* TiN(111), with a full layer of O in the places of the next N, and H on one O in three, carrying the product of Ru(chd)(CO)3 → Ru(chd)(CO)2* + CO, reaction Ru(chd)(CO)2* + H2 → Ru(chd)(CO)(H2)* + CO, supercell area of 0.93 nm²: r2SCAN+rVV10 (remark: the saddle may be that of another motion) d$_{TS}$(Ru–H) of the bond formed in the reaction 3.99 Å, d$_{TS}$(Ru–C) of the bond cleaved in the reaction 3.59 Å, lower limit on the imaginary-mode wavenumber at the TS 27 cm^-1
* a-HfO$_2$ with a surface OH coverage of 6.7 per nm², HfCl4 adsorbed on a full inhibitor layer of 1,2,4-triazole (bound by triazole + OH* → C2H2N3* + H2O; 4.2 per nm²), supercell area of 1.19 nm²: transition-state theory on optB88-vdW//r2SCAN+rVV10 (remark: not checked against measurements; one patch of a glass that a learned potential made; with estimated vibrations) Arrhenius desorption activation energy of the intact molecule at 250 °C 1.43 eV, log10 of the molecular desorption rate constant in s⁻¹ at 150 °C 1.2, log10 of the molecular desorption rate constant in s⁻¹ at 250 °C 4.4, log10 of the molecular desorption rate constant in s⁻¹ at 350 °C 6.6
* hydroxylated monoclinic ZrO2(-111), with 4.5 bridging OH per nm², carrying the product of O-H* + MoO2(acac)2 → O-MoO2(acac)* + Hacac, reaction MoO2(acac)* + H2 → MoHO(OH)(acac)*, supercell area 1.33 nm², p$_{gas}$ = 10 Pa: transition-state theory on optB88-vdW//r2SCAN+rVV10 (remark: not checked against measurements; with estimated vibrations) log10(k/s⁻¹) from the adsorbed state at 250 °C -2.9
* NH$_2$/NH-terminated amorphous Si$_3$N$_4$ (4.3 NH$_2$/nm², 4.3 NH/nm²), reaction CCTBA → Co2(CO)5(C6H10)* + CO (CCTBA = dicobalt hexacarbonyl tert-butylacetylene), supercell area 1.16 nm², p$_{gas}$ = 10 Pa: transition-state theory on ωB97M-V//r2SCAN+rVV10 (remark: r2SCAN+rVV10 missed its lab check on sticking probabilities; a lower, reacted state exists; its edge-sharing tetrahedra may be unusually reactive; its electronic state is in doubt; one patch of a glass that a learned potential made; the reference surface relaxed to a lower form; the slab has a lower form) common logarithm of the rate coefficient for the reverse process (per second) at 250 °C 7.7, log10 of the reaction probability at 250 °C -7.2
* amorphous SiO2 with 4.1 OH per nm², reaction [C6H5O3P]H* + HfCl4 → [C6H5O3P]HfCl3* + HCl at a full inhibitor layer of phenylphosphonic acid (bound by PhPO3H2 + OH* → PC6H6O3* + H2O; 3.4 per nm²), less one molecule per cell,, 1.45 nm² cell, gas at 10 Pa: transition-state theory on ωB97M-V//r2SCAN+rVV10 (remark: not checked against measurements; from a constrained structure, not a true saddle; one patch of a glass that a learned potential made; the constraint may raise the top; the products lie above the transition state; the slab has a lower form; with estimated vibrations) log10 of the net turnover frequency in s⁻¹ at 150 °C, neglecting competing reactions 4.2, log10 of the net turnover frequency in s⁻¹ at 250 °C, neglecting competing reactions 4.1, log10 of the net turnover frequency in s⁻¹ at 350 °C, neglecting competing reactions 4.1
* clean molybdenum (110) surface, reaction C12H28NSi* → CH2* + C11H26NSi* at a full inhibitor layer of (dimethylamino)dimethyl(octyl)silane (bound by SiMe2(nOct)(NMe2) → SiC12H28N* + ½ H2; 2.6 per nm²), supercell area of 1.54 nm²: r2SCAN+rVV10 (remark: an unconfirmed saddle) QTAIM charge of the reacting Mo atom at the transition state 0.22 e, QTAIM charge of the reacting Si atom at the transition state 2.54 e, QTAIM charge of the reacting C atom at the transition state -1.08 e
* amorphous MoO3 with 4.1 OH per nm² (a model of molybdenum's native oxide), carrying the product of O-H* + Ru(EtCp)2 → O-Ru(EtCp)* + EtCpH, reaction Ru(EtCp)* + H2 → RuH* + EtCpH, supercell area of 1.46 nm²: HSE06-D3(BJ)//r2SCAN+rVV10 (remark: not checked against measurements; from a constrained structure, not a true saddle; one patch of a glass that a learned potential made) apparent barrier (transition state vs. separated reactants) 0.04 eV
* clean tungsten (110) surface, reaction [C4H9S]* + ZrCl4 → Cl* + [C4H9S]ZrCl3* at a full inhibitor layer of butanethiol (bound by BuSH → C4H9S* + ½ H2; 6.1 per nm²), less one molecule per cell,, supercell area of 1.48 nm²: optB88-vdW//r2SCAN+rVV10 (remark: not checked against measurements; the reference layer relaxed to a lower form) energy change of reaction from isolated reactants to adsorbed products -1.27 eV, reaction energy including product desorption, relative to the separated reactants 1.62 eV
* clean copper (111) surface, reaction [C6H5FN]* + HfCl4 → Cl* + [C6H5FN]HfCl3 at a full inhibitor layer of FC6H4NH2 (bound by FC6H4NH2 → C6H5NF* + ½ H2; 5.4 per nm²), supercell area of 1.48 nm²: r2SCAN+rVV10 (remark: not checked against measurements; a surface atom is drawn up, over an unknown barrier) reaction energy including product desorption, relative to the separated reactants 2.27 eV
* amorphous WO3 with 4.1 OH per nm² (a model of tungsten's native oxide), carrying the product of O-H* + Ru(C6H6)(chd) → O-Ru(C6H6)(chd·H)*, reaction Ru(C6H6)(chd·H)* + H2 → RuH(C6H6)* + chd·H2, supercell area 1.46 nm², p$_{gas}$ = 10 Pa: transition-state theory on ωB97M-V//r2SCAN+rVV10 (remark: not checked against measurements; a lower path may exist; one patch of a glass that a learned potential made; other bonds change too; with estimated vibrations) log10 of the net turnover frequency in s⁻¹ at 150 °C, neglecting competing reactions -1.3, log10 of the net turnover frequency in s⁻¹ at 250 °C, neglecting competing reactions -0.3, log10 of the net turnover frequency in s⁻¹ at 350 °C, neglecting competing reactions 0.5, log10 of the net turnover frequency in s⁻¹ at 450 °C, neglecting competing reactions 1.1
* a-Al$_2$O$_3$ with a surface OH coverage of 7.2 per nm², reaction O-H* + MoCl5 → O-MoCl4* + HCl at a full inhibitor layer of 1,2-ethanedithiol (bound by ethanedithiol + OH* → C2H5S2* + H2O; 2.7 per nm²), supercell area of 1.11 nm²: r2SCAN+rVV10 (remark: not checked against measurements; one patch of a glass that a learned potential made; the slab has a lower form) energy change of reaction from isolated reactants to adsorbed products 0.27 eV
* wurtzite CoO(0001) with 5.7 bridging OH per nm² (a model of cobalt's native oxide), carrying the product of Ru(tmm)(CO)3 → C7H5O3Ru* + H* (by C-H scission, and then H2O leaves to the gas, taking the surface's OH with it), reaction Ru(CO)3(C4H5)* + H2 → Ru(CO)2(C4H5)(H2)* + CO, supercell area 1.40 nm², p$_{gas}$ = 10 Pa: transition-state theory on rev-vdW-DF2//r2SCAN+rVV10 (remark: not checked against measurements; a lower path may exist; the precursor's own reaction is doubtful; this method nearly closes the oxide's gap) log10 of the net turnover frequency in s⁻¹ at 150 °C, neglecting competing reactions -13.3, log10 of the net turnover frequency in s⁻¹ at 250 °C, neglecting competing reactions -10.2, log10 of the net turnover frequency in s⁻¹ at 350 °C, neglecting competing reactions -8.0, log10 of the net turnover frequency in s⁻¹ at 450 °C, neglecting competing reactions -6.5
* Si(100)-(2×1), with one H on each dimer atom, carrying the product of Ru(dmbd)(CO)3 → Ru(dmbd)(CO)2* + CO, H2 adsorbed, supercell area of 1.18 nm²: HSE06-D3(BJ)//r2SCAN+rVV10 (remark: not checked against measurements) energy change on adsorption of the intact molecule (negative if bound) -0.10 eV
* clean rhodium (111) surface, reaction C4H9S* → C4H8 + SH* at a full inhibitor layer of butanethiol (bound by BuSH → C4H9S* + ½ H2; 7.0 per nm²), supercell area of 0.99 nm²: r2SCAN+rVV10 (remark: r2SCAN+rVV10's magnetism here may be an artefact) length of the new H-S bond in the product 1.36 Å
* bare Ru(0001), reaction Ru(acac)3 → Ru(acac)2* + acac* (Ru(acac)3 = tris(acetylacetonato)ruthenium) at a full inhibitor layer of bis(dimethylamino)dimethylsilane (bound by SiMe2(NMe2)2 → SiC6H17N2* + ½ H2; 1.9 per nm²), less one molecule per cell,, 1.57 nm² cell: optB88-vdW//r2SCAN+rVV10 (remark: not checked against measurements; the top may be a constrained point on the way into the layer) apparent barrier (transition state vs. separated reactants) 0.27 eV, ΔE$_{TS}$ = E$_{TS}$(with inhibitor) − E$_{TS}$(without inhibitor), best site on each surface 3.18 eV
* clean cobalt (0001) surface, reaction CoCp(CO)2 → Co(CO)2* + C5H5* (CoCp(CO)2 = dicarbonyl(cyclopentadienyl)cobalt) at a full inhibitor layer of acetylacetone (enol) (bound by Hacac → C5H7O2* + ½ H2; 2.7 per nm²), supercell area of 1.47 nm²: r2SCAN+rVV10 (remark: not checked against measurements; a higher saddle may lie on the way; an unconfirmed saddle; the inhibitors move aside, over an unknown barrier) apparent barrier (transition state vs. separated reactants) 2.05 eV, surface reaction barrier starting from the adsorbed state 2.62 eV, ΔE$_{TS}$ = E$_{TS}$(with inhibitor) − E$_{TS}$(without inhibitor), best site on each surface 4.75 eV